First-principles data

Cl₂La₂O₇Ta₂ (space group C2/m, no. 12) by r2SCAN → heat of formation -3.31 eV atom⁻¹
ZrPtPb (space group F-43m) by r²SCAN+rVV10 → heat of formation -0.87 eV atom⁻¹
HfRuTe (space group F4̄3m, no. 216) by r2SCAN → heat of formation -0.72 eV atom⁻¹
Hg₂O₄Si (space group Fddd, no. 70) by r2SCAN → heat of formation -1.51 eV atom⁻¹
SeTe₂ (space group P6₃mc, no. 186) by r²SCAN+rVV10 → heat of formation 0.04 eV atom⁻¹
Ag₁₆Cd₇Ge₈PdS₃₂ (space group P1, no. 1) by r²SCANh → heat of formation -0.45 eV atom⁻¹
AlGa₃O₁₆Sm₄Sr₄ (space group Cm, no. 8) by rev-vdW-DF2 → heat of formation -2.99 eV atom⁻¹
TiSn3 (space group P42/mnm) by PBEsol → heat of formation -0.20 eV atom⁻¹